We ran r2SCAN on MgTi2C (space group R-3m) and found that its volume is 15 A^3/atom. When AgBaMnNaO$_8$V$_2$ (space group P3m1, no. 156) is calculated with rMS-RPBEl (remark: doubtful: it includes the strain energy of another functional's geometry), the E$_{form}$ is -2.0 eV per atom.